First-principles data

When the wet-chemical step in which aqueous OH⁻ breaks the Si-Br bond on post-halogen-etch silicon (modeled as the cluster Si(SiH₃)₃-Br) (2 additional explicit water molecules, 1 M etchant, direct pathway without adduct formation) is calculated with LC-ωPBE-D3(BJ)/SMD//B3LYP-D4 (remark: this method missed its lab check; rough, as its top isn't a saddle), the effective activation Gibbs energy at 25 °C (maximum rise above the lowest preceding minimum, reactants included) is 37.8 kJ mol⁻¹ and the base-10 logarithm of the per-bond Eyring rate in s⁻¹ at 25 °C and an etchant concentration of 1 mol L⁻¹ is 6.2.
We ran DFT-HSE06 on the (Hᵢ + Y_La) complex in hexagonal lanthanum oxide in P3̄m1 (charge 0, spin 1/2, about Cs symmetry, nucleus: O with 4 La at 2.35 to 2.43 Å and 1 H at 2.48 Å, 2.48 Å from the atom with the most spin) (remark: this charge is never the stable one) and found that its ¹⁷O isotropic hyperfine coupling constant is -11.0 MHz, its anisotropic ¹⁷O hyperfine coupling constant b (A∥ = a + 2b) is -9.17 MHz, its quadrupolar coupling constant χ of oxygen-17 is -0.37 MHz, its asymmetry of the EFG tensor is 0.81, its local spin population from Voronoi analysis is 0.051 electrons and its site-projected net spin of s character (PAW sphere) is 0.002 electrons.
We ran HSE06+D3(BJ)//r2SCAN+rVV10 on one magnesium atom adsorbed on a 1T-phase PtSe₂ monolayer (adsorption only, no surface reaction) (remark: the same calculation in r2SCAN+rVV10 missed its lab check) and found that its adatom adsorption energy vs. free atom, sign chosen so that positive means bound is 0.91 eV.
When an antiparallel bilayer of H-WTe2 on GaS in AbbA BaB stacking (stacking written from the bottom layer up, anion sites capitalized, lattice mismatch fully accommodated by strain) is calculated with rev-vdW-DF2 (remark: not checked against measurements; sensitive to the choice of valence shells), the interlayer spacing d (between the facing atomic planes) is 3.312 Å.
We ran r2SCAN+rVV10 on the reaction Si-N-H* + BCl3 → Si-N-BCl2* + HCl (next cycle's ligand exchange; following N-H* + SiCl4 → N-SiCl3* + HCl and then N-SiCl3* + NH3 → N-SiCl2(NH2)* + HCl and then N-SiCl2(NH2)* + NH3 → N-SiCl(NH2)2* + HCl and then N-SiCl(NH2)2* + NH3 → N-Si(NH2)3* + HCl; the grafted Si is bonded to one NH of the surface) on (0001) face of β-Si₃N₄ bearing 6.0 NH₂ and 6.0 NH per 100 Å² (periodic cell with a 1.50 nm² cross section) (remark: not checked against measurements) and found that its energy of adsorption of the unreacted species (exothermic taken as negative) is -1.78 eV, its energy of the separated products relative to the separated reactants is -0.62 eV, its reaction energy ΔE at the best site sampled, with reactants and products at infinite separation is -0.78 eV, its reaction energy from isolated reactants to adsorbed products (before desorption) is -0.91 eV and its energy cost of releasing the product molecule from the surface into the gas phase is 0.29 eV.
When the (Nb_Zr + Cl_O) complex in baddeleyite (zirconia) (defect charge -1, S = 1/2, O position (3 × Zr, d_avg = 2.09 Å), ~C1 point symmetry) is calculated with PBEsol on HSE06 geometries, the total net spin on chlorine atoms is 0.03 electrons, the total net spin on niobium atoms is 0.68 electrons, the total net spin on oxygen atoms is 0.21 electrons and the total net spin on zirconium atoms is 0.08 electrons.
We ran DD-RSH-CAM on Y_Al in InAl₃As₄ in P4̄3m (chemically ordered alloy) and found that its minimum Y–As interatomic distance in charge state 0 is 2.74 Å and its displacement of Y from the lattice site in charge state 0 is 0.03 Å.
When P trapped at a vacancy of Ti in TiAlN2 in I41/amd (P next to 3 N, one Al atom moved from its own site to a site of Ti) is calculated with DFT-r2SCAN, the lowest of the three local vibrational mode energies of P (host atoms fixed) is 47 meV, the intermediate ħω of the three localized P modes in a rigid host lattice is 49 meV and the highest P vibrational frequency ħω in the rigid-lattice approximation is 50 meV.
When Cr substituting for Ga at the Ga-core Lomer edge dislocation in gallium arsenide (GaAs) in F4̄3m (Burgers vector 1/2⟨110⟩, line along ⟨110⟩, glide plane (001), core structure: 5/7 ring, one defect per 16.0 Å of line) is calculated with DFT-r2SCAN (remark: not checked against measurements; the crystal between the cell's cores is strongly sheared), the ε(+1/0) − E_VBM in the bulk is 0.17 eV and the ε(0/-1) − E_VBM in the bulk is 0.65 eV.
When Be impurity in tantalum hemicarbide (Ta₂C) in P3̄m1 (element-rich limits at μ_i = μ_i(pure element) or where a vacancy formation energy reaches zero, other compounds neglected) is calculated with optB86b-vdW on r2SCAN geometries (remark: not checked against measurements), the equilibrium interstitial diffusion activation energy Q in the Ta-rich limit, measured from its lowest-energy site is 3.46 eV and the equilibrium interstitial diffusion activation energy Q in the C-rich limit, measured from its lowest-energy site is 3.20 eV.
We ran DFT-r2SCAN on Sn substituting for Rh at the Σ5 (310)[001] symmetric tilt grain boundary in CsCl-type RhAl (substituting for Rh 1.3 Å from the boundary plane, one solute atom per 0.84 nm²) (remark: not checked against measurements) and found that its energy of the segregated solute minus that of the solute on a substitutional site in bulk RhAl is -2.96 eV.
When P_Zn in MgZn₃Se₄ in P4̄3m (chemically ordered alloy) is calculated with G₀W₀@r2SCAN + r2SCAN relaxation energies (remark: a charge may not be stable; the host's gap may be too narrow; not converged with the cell's size; not checked against measurements), the double donor level (+2/+1) above E_v is 0.66 eV.
We ran optB88-vdW//rev-vdW-DF2 on Ni(PF₃) adsorbed on the (100) facet of NiAl with Al as the terminating layer (remark: the same calculation in rev-vdW-DF2 missed its lab check) and found that its formation energy taking Ni(s), HF(g), PH₃(g) and H₂(g) as the reference states is -3.62 eV.
We ran HSE06 ΔSCF on r2SCAN+rVV10 geometries on a Cl atom (bonded to Cl; accepting an H bond from N) of intact adsorbed Cl2 on aminated monoclinic HfO2(001), with 3.8 bridging NH2 and 3.8 bridging OH per nm² (coverage 0.95 per nm²) (remark: its lab check passed, but had no case like this; the surface is metastable, as it has a lower form; at best metastable, as a reacted form is lower; a bond of the surface opens) and found that its Cl 2p3/2 binding energy (referenced to the vacuum level of the adsorbate-free surface, calibrated to one measured line) is 201.85 eV.
When Pt impurity in zirconium carbide (ZrC) in Fm3̄m (element-rich limits at μ_i = μ_i(pure element) or where a vacancy formation energy reaches zero, other compounds neglected) is calculated with DFT-r2SCAN (remark: not checked against measurements), the equilibrium interstitial diffusion activation energy Q in the Zr-rich limit, measured from its lowest-energy site is 6.20 eV and the equilibrium interstitial diffusion activation energy Q in the C-rich limit, measured from its lowest-energy site is 5.27 eV.
When the (Hᵢ + P_Si) complex in 3C-silicon carbide (3C polytype, charge +1, spin 1/2, about C3v symmetry, nucleus: C with 4 Si at 1.87 to 1.90 Å, 3.56 Å from the atom with the most spin, mean of 3 alike) is calculated with DFT-HSE06 (remark: this charge is never the stable one), the carbon-13 contact hyperfine coupling is 7.32 MHz, the ¹³C anisotropic hyperfine parameter b (A∥ = a + 2b) is 0.22 MHz, the local spin population from Voronoi analysis is 0.001 electrons and the site-projected net spin of s character (PAW sphere) is 0.001 electrons.
We ran DFT-r2SCAN on an O atom (bonded to 4 Zn; 2.64 Å from the defect) at an O vacancy holding one H (charge -1; as H on metal; the missing O was bonded to 2 Ga and 1 Zn; nearest metals Ga at 1.4 Å, Ga at 1.6 Å, Zn at 1.7 Å, Zn at 3.2 Å and Zn at 3.3 Å) in amorphous oxide of Ga and Zn in the atomic ratio 1:5 (remark: such values missed their lab check; a learned potential made the glass; it may ionize in a larger cell; metals trap two of the electrons, and in HSE06 such forms are almost never as stable as charge +1) and found that its ¹⁷O quadrupole coupling constant (C_Q) is 2.04 MHz and its asymmetry η_Q of the quadrupole coupling tensor is 0.70.
When a C atom (bonded to 2 H, N and C) of intact adsorbed (3-aminopropyl)triethoxysilane on dehydrated amorphous SiO₂ with strained, exposed Si sites and 1.4 free OH/nm² (adsorbate coverage of 0.69 per nm²) is calculated with PBEsol ΔSCF on r2SCAN+rVV10 geometries (remark: its lab check passed, but had no case like this; one small patch, and a learned potential made the glass; the surface is metastable, as it has a lower form), the C 1s binding energy (referenced to the vacuum level of the adsorbate-free surface, calibrated to one measured line) is 292.32 eV.
When an O atom (bonded to 2 In and 1 Zn; 3.16 Å from the defect) at an O vacancy holding one H (charge +1; as H on metal; the missing O was bonded to 2 In and 2 Zn; nearest metals Zn at 1.8 Å, Zn at 2.0 Å, In at 2.1 Å, In at 3.0 Å and In at 3.7 Å) in amorphous In-Zn oxide (In:Zn = 2:1) is calculated with DFT-r2SCAN (remark: such values missed their lab check; a learned potential made the glass; includes a lasting rearrangement of the glass), the ¹⁷O quadrupole coupling constant (C_Q) is 4.51 MHz and the asymmetry η_Q of the quadrupole coupling tensor is 0.17.
We ran DFT-r2SCAN on vacancy-mediated migration of Nb in palladium silicide (Pd₂Si) in P6̄2m (on the Pd sublattice, in a pair with one Pd vacancy) and found that its QTAIM (Bader) net atomic charge of Nb at the saddle point is 1.19 e, its Nb magnetic moment at the saddle point is 0 μ_B, its V_rel (saddle point) is 5.7 Å^3, its shortest Nb-Si interatomic distance at the saddle point is 2.57 Å and its shortest Nb-Pd interatomic distance at the saddle point is 2.80 Å.
We ran ωB97X-D3(BJ) on the saddle point for gas-phase formation of Ti(SiClF₂)(CH₃)Cl₂ from Ti(CH₃)Cl₃ and SiF₂ by insertion (singlet PES) and found that its imaginary frequency magnitude is 105 cm-1 and its overall charge on the first reactant's atoms by Hirshfeld (stockholder) partitioning is -0.02 e.
We ran RPBE//rev-vdW-DF2 on the reaction 3 Ni(CH2CHCH2)2(g) + AlCl3(g) + 9/2 H2(g) → Ni3Al(s) + 6 CH3CHCH2(g) + 3 HCl(g) (remark: this method missed its lab check, putting depositions too far uphill) and found that its reaction energy without zero-point or thermal corrections is -3.83 eV, its Gibbs free energy change at 200 °C for gaseous reactants and products each at 1 bar is -4.34 eV, its Gibbs free energy change at 300 °C for gaseous reactants and products each at 1 bar is -4.57 eV and its Gibbs free energy change at 400 °C for gaseous reactants and products each at 1 bar is -4.78 eV.
We ran RPBE on r2SCAN geometries on vacancy-mediated migration of Nb in Ti₂CN in I4₁/amd (ordered alloy, substitutional on the Ti site, paired with a Ti vacancy) (remark: the same calculation in r2SCAN missed its lab check) and found that its activation energy of diffusion at a fixed vacancy concentration is 4.29 eV.
We ran PBEsol ΔSCF on r2SCAN geometries on Cl on O's site next to Ga on Al's site in alpha-Al2O3 in R-3c (charge -1, atom: Cl with 3 Al at 2.13 to 2.23 Å, 1 Ga at 2.55 Å and 4 O at 2.69 to 2.74 Å, part of the defect) (remark: such values missed their lab check, which had only other elements) and found that its Cl 2p binding energy minus that of chlorine substituting for oxygen in charge state +1 is -1.56 eV.
When an O atom (neighbours Ga at 1.92 Å (which has 4 O), In at 2.13 Å (6 O), In at 2.30 Å (6 O), In at 2.34 Å (6 O)) in a-InGaZnO (In:Ga:Zn = 4:1:1) (pristine, quenched model 6, 1 eV broadening, energies calibrated against the measured ZnO peak) is calculated with LAK with a full core hole on r2SCAN geometries (remark: such values missed their lab check; a learned potential made the glass), the E_onset (O K-edge, σ = 0.25 Mb) is 532.00 eV, the centre of gravity of the oxygen K-edge X-ray absorption spectrum over 528–548 eV is 538.34 eV, the 1st peak energy in O K-XANES (of 2 peaks) is 533.9 eV and the O K-edge absorption peak energy (2nd of 2 peaks) is 537.7 eV.
When Ir_Ga in gallium nitride (GaN) (charge +1, spin 1/2, about Cs symmetry, nucleus: Ir with 4 N at 1.97 to 2.00 Å, part of the defect and with the most spin) is calculated with DD-PBE0 on HSE06 geometries (remark: transition-metal guests' couplings missed their lab check; much of the isotropic part may be the PAW potential's error; the PAW potential made test molecules' isotropic parts too large; the orbital term is left out, and may be large; the isotropic part lacks core polarization), the Fermi contact hyperfine coupling of ¹⁹³Ir is -66.2 MHz.
We ran harmonic transition-state theory on rev-vdW-DF2 on the reaction Si2H6* → 2 SiH3* on Si-terminated IrSi(011) (axes b < a < c) precovered with 2.5 CH2CHCH2 per nm² (simulation cell of 1.57 nm² in the surface plane) (remark: this method missed its lab check on clean surfaces' barriers; the path may rise further; only an estimate, as no saddle converged) and found that its common logarithm of the rate constant of the back reaction in s⁻¹ per site, at 300 °C and unit coverages is -14.5.
When an O atom (bonded to 2 In and 1 Ga; 3.49 Å from the defect) at interstitial H (charge -1; as a hydroxyl; nearest metals Ga at 2.4 Å, In at 2.6 Å, Ga at 2.7 Å, Ga at 2.9 Å and Ga at 2.9 Å) in amorphous oxide of In and Ga in the atomic ratio 1:5 is calculated with LAK on r2SCAN geometries (remark: such values missed their lab check; a learned potential made the glass; metals trap two of the electrons, and in HSE06 such forms are almost never as stable as charge +1), the ¹⁷O quadrupole coupling constant (C_Q) is 3.57 MHz.
We ran transition-state theory on r2SCAN+rVV10 on the reaction Si-H* + TaCl5 → Si-Cl* + TaHCl4 (ligand's swap with surface hydrogen) on dimerized silicon (100)-(2×1) with one Si–H bond per dimer atom (periodic cell with a 1.18 nm² cross section) (remark: not checked against measurements) and found that its log_10 k(300 °C) for barrier crossing by the adsorbed reactant (k in s⁻¹) is 3.1 and its log_10 k(400 °C) for barrier crossing by the adsorbed reactant (k in s⁻¹) is 4.4.
When Se-doped GaSb (F-43m, 5.5×10²⁰ cm⁻³, 3.12% of Sb sites substituted) (neutral dopant repeated periodically, cell clamped at the dopant-free r2SCAN+rVV10 lattice, SO coupling ignored) is calculated with LAK on r2SCAN geometries (remark: the same calculation in HSE06 missed its lab check; the sampled k-points may miss some valleys), the absorption-edge blueshift for the pristine host with as many added electrons and a uniform compensating background is 0.494 eV, the optical effective mass for the same electron doping modelled by a uniform neutralising background instead of dopants is 0.178 mₑ and the unscreened plasma frequency of the undoped host with the same number of electrons in a jellium background is 2.06 eV.
We ran HSE06-D3(BJ)//r2SCAN+rVV10 on the ligand transfer F* + Si(CH3)3(OCH3) → OCH3* + SiF(CH3)3, which hands OCH3 to a top Li atom (originally bonded to 5 F) on LiF(100) slab (lateral cell area of 1.18 nm²) (remark: r2SCAN+rVV10 missed its lab check on barriers; a lower path may exist; a surface atom is also pulled from its site) and found that its activation energy from the adsorbed state is 2.21 eV, its E_TS relative to the separated reactants is 1.44 eV and its activation energy of the reverse reaction, measured from the adsorbed products is 0.23 eV.
When a 4-atom Pd cluster on monolayer MoTe2 (unreacted with the surface) is calculated with r2SCAN+rVV10 (remark: this method missed its lab check; rests on an intact structure that is metastable against reacting with the surface), the heaped or upright minus flat-lying energy difference is -0.04 eV.